Simulation summary

| Formula | System | Theory | Remark | Result |
|---|---|---|---|---|
| amorphous Ga2O3 | Ga atom (bonded to 4 O; 3.80 Å from the defect) at an O vacancy (charge 0; the missing O was bonded to 2 Ga; nearest metals Ga at 1.4 Å, Ga at 1.6 Å, Ga at 2.7 Å, Ga at 3.6 Å and Ga at 3.6 Å) | HSE06 on r²SCAN geometries | such values missed their lab check; a learned potential made the glass | ⁷¹Ga NMR quadrupolar coupling parameter C_Q -19.6 MHz |
| amorphous In-Ga-Zn oxide (In:Ga:Zn = 2:3:1) | Ga atom (bonded to 5 O; 3.06 Å from the defect) at an O vacancy holding two H (charge 0; as two H on metals; the missing O was bonded to 1 In and 2 Ga; nearest metals In at 1.9 Å, Ga at 2.0 Å, Ga at 2.5 Å, Ga at 3.2 Å and Ga at 3.6 Å) | LAK on r²SCAN geometries | such values missed their lab check; a learned potential made the glass; includes a lasting rearrangement of the glass | ⁷¹Ga NMR quadrupolar coupling parameter C_Q 11.1 MHz |
| amorphous indium-gallium oxide (1:5 In:Ga) | Ga atom (bonded to 4 O at 1.82 to 1.91 Å), pristine, quenched model 5 | DFT (r2SCAN) | such values missed their lab check; a learned potential made the glass | ⁷¹Ga NMR quadrupolar coupling parameter C_Q 16.2 MHz; η (EFG) 0.87 |
| amorphous indium gallium zinc oxide with an atomic ratio of In:Ga:Zn = 1:2:1 | Ga atom (bonded to 5 O at 1.86 to 2.04 Å), pristine, quenched model 8 | HSE06 on r²SCAN geometries | such values missed their lab check; a learned potential made the glass | ⁷¹Ga NMR quadrupolar coupling parameter C_Q 9.7 MHz |
| amorphous indium-gallium oxide (1:2 In:Ga) | Ga atom (bonded to 4 O at 1.80 to 1.90 Å) (the 5th highest in coupling of 5 such), pristine, quenched model 6 | DFT (r2SCAN) | such values missed their lab check; a learned potential made the glass | ⁷¹Ga NMR quadrupolar coupling parameter C_Q -20.5 MHz; η (EFG) 0.63 |
| amorphous indium-gallium oxide (2:1 In:Ga) | Ga atom (neighbours O at 1.94, 1.95, 1.98, 1.98 and 1.99 Å; H at 1.83 Å; nearest metal In at 2.86 Å; 1.83 Å from the defect) at an O vacancy holding one H (charge +1; as H on metal; the missing O was bonded to 2 In and 1 Ga; nearest metals In at 1.9 Å, Ga at 2.0 Å, In at 2.5 Å, In at 3.4 Å and In at 3.4 Å) | HSE06 on r²SCAN geometries | such values missed their lab check; a learned potential made the glass | ⁷¹Ga NMR quadrupolar coupling parameter C_Q -7.4 MHz; η (EFG) 0.67 |
| amorphous gallium-zinc oxide (1:1 Ga:Zn) | Ga atom (bonded to 4 O; 3.46 Å from the defect) at an O vacancy holding one H (charge +1; as H on metal; the missing O was bonded to 1 Ga and 3 Zn; nearest metals Zn at 1.7 Å, Zn at 2.0 Å, Ga at 2.1 Å, Zn at 2.9 Å and Ga at 3.4 Å) | HSE06 on r²SCAN geometries | such values missed their lab check; a learned potential made the glass; the sign means little, as η is near 1 | ⁷¹Ga NMR quadrupolar coupling parameter C_Q -8.8 MHz |
| amorphous gallium-zinc oxide (5:1 Ga:Zn) | Ga atom (bonded to 4 O at 1.80 to 1.87 Å), pristine, quenched model 7 | DFT (r2SCAN) | such values missed their lab check; a learned potential made the glass | ⁷¹Ga NMR quadrupolar coupling parameter C_Q -7.9 MHz; η (EFG) 0.51 |
| amorphous indium gallium zinc oxide with an atomic ratio of In:Ga:Zn = 1:4:1 | Ga atom (bonded to 5 O at 1.86 to 2.00 Å), pristine, quenched model 8 | HSE06 on r²SCAN geometries | such values missed their lab check; a learned potential made the glass | ⁷¹Ga NMR quadrupolar coupling parameter C_Q -7.7 MHz |
| amorphous indium gallium zinc oxide with an atomic ratio of In:Ga:Zn = 3:2:1 | Ga atom (bonded to 4 O; to 5 O without the defect; 3.34 Å from the defect) at an O vacancy (charge 0; the missing O was bonded to 1 In, 1 Ga and 1 Zn; nearest metals Zn at 2.1 Å, In at 2.3 Å, Ga at 2.5 Å, Ga at 2.6 Å and Zn at 3.2 Å) | LAK on r²SCAN geometries | such values missed their lab check; a learned potential made the glass | ⁷¹Ga NMR quadrupolar coupling parameter C_Q -30.9 MHz |
| amorphous-phase InGaZnO4 | Ga atom (bonded to 4 O; 3.54 Å from the defect) at an O vacancy with one H 2.1 Å away (charge -1; as H on metal; the missing O was bonded to 1 Ga and 2 Zn; the metals nearest to the vacant site are Zn at 1.4 Å, Ga at 1.6 Å, Zn at 2.8 Å, Zn at 3.4 Å and Zn at 3.6 Å) | HSE06 on r²SCAN geometries | such values missed their lab check; a learned potential made the glass; metals trap two of the electrons, and in HSE06 such forms are almost never as stable as charge +1 | ⁷¹Ga NMR quadrupolar coupling parameter C_Q 21.1 MHz |
| amorphous Ga-Zn oxide (Ga:Zn = 2:1) | Ga atom (bonded to 4 O; 2.23 Å from the defect) at interstitial H (charge -1; as a hydroxyl; nearest metals Ga at 2.2 Å, Ga at 2.2 Å, Zn at 2.4 Å, Ga at 2.9 Å and Ga at 3.1 Å) | LAK on r²SCAN geometries | such values missed their lab check; a learned potential made the glass; metals trap two of the electrons | ⁷¹Ga NMR quadrupolar coupling parameter C_Q 15.5 MHz |
| amorphous Ga-Zn oxide (Ga:Zn = 1:5) | Ga atom (bonded to 4 O; 3.03 Å from the defect) at an O vacancy (charge 0; the missing O was bonded to 1 Ga and 3 Zn; nearest metals Zn at 1.4 Å, Zn at 1.8 Å, Zn at 1.9 Å, Ga at 3.0 Å and Zn at 3.4 Å) | HSE06 on r²SCAN geometries | such values missed their lab check; a learned potential made the glass; includes a lasting rearrangement of the glass | ⁷¹Ga NMR quadrupolar coupling parameter C_Q 27.2 MHz |
| amorphous indium-gallium oxide (3:1 In:Ga) | Ga atom (bonded to 4 O; 3.68 Å from the defect) at interstitial H (charge -1; as a hydroxyl; nearest metals Ga at 2.7 Å, Ga at 2.7 Å, In at 2.8 Å, In at 2.8 Å and Ga at 3.2 Å) | DFT (r2SCAN) | such values missed their lab check; a learned potential made the glass; metals trap two of the electrons, and in HSE06 such forms are almost never as stable as charge +1; includes a lasting rearrangement of the glass | ⁷¹Ga NMR quadrupolar coupling parameter C_Q 23.8 MHz; η (EFG) 0.20 |
| amorphous gallium-zinc oxide (1:2 Ga:Zn) | Ga atom (bonded to 4 O; 2.80 Å from the defect) at interstitial H (charge -1; as a hydroxyl; nearest metals Ga at 2.4 Å, Ga at 2.5 Å, Zn at 2.8 Å, Ga at 2.8 Å and Zn at 3.3 Å) | LAK on r²SCAN geometries | such values missed their lab check; a learned potential made the glass; it may ionize in a larger cell; metals trap two of the electrons, and in HSE06 such forms are almost never as stable as charge +1; includes a lasting rearrangement of the glass | ⁷¹Ga NMR quadrupolar coupling parameter C_Q -19.0 MHz |
| amorphous In-Ga-Zn oxide (In:Ga:Zn = 1:3:6) | Ga atom (bonded to 4 O; 3.81 Å from the defect) at an O vacancy (charge +2; the missing O was bonded to 1 Ga and 3 Zn; nearest metals Zn at 2.0 Å, Zn at 2.0 Å, Ga at 2.2 Å, Zn at 2.8 Å and Ga at 3.0 Å) | DFT (r2SCAN) | such values missed their lab check; a learned potential made the glass; includes a lasting rearrangement of the glass | ⁷¹Ga NMR quadrupolar coupling parameter C_Q 19.3 MHz; η (EFG) 0.55 |
| amorphous indium-gallium oxide (1:1 In:Ga) | Ga atom (bonded to 4 O; 1.98 Å from the defect) at an O vacancy (charge +2; the missing O was bonded to 3 Ga; nearest metals Ga at 2.0 Å, Ga at 2.2 Å, Ga at 2.3 Å, Ga at 3.2 Å and In at 3.5 Å) | HSE06 on r²SCAN geometries | such values missed their lab check; a learned potential made the glass | ⁷¹Ga NMR quadrupolar coupling parameter C_Q 30.3 MHz |
| amorphous In-Ga-Zn oxide (In:Ga:Zn = 3:1:1) | Ga atom (bonded to 4 O; 2.91 Å from the defect) at an O vacancy holding one H (charge -1; as H on metal; the missing O was bonded to 2 In and 1 Ga; nearest metals In at 2.0 Å, Ga at 2.2 Å, In at 2.3 Å, In at 3.4 Å and Ga at 3.6 Å) | LAK on r²SCAN geometries | such values missed their lab check; a learned potential made the glass; metals trap two of the electrons, and in HSE06 such forms are almost never as stable as charge +1 | ⁷¹Ga NMR quadrupolar coupling parameter C_Q -14.2 MHz |
| amorphous indium gallium zinc oxide with an atomic ratio of In:Ga:Zn = 1:3:2 | Ga atom (bonded to 4 O at 1.80 to 1.89 Å), pristine, quenched model 6 | HSE06 on r²SCAN geometries | such values missed their lab check; a learned potential made the glass | ⁷¹Ga NMR quadrupolar coupling parameter C_Q -17.8 MHz |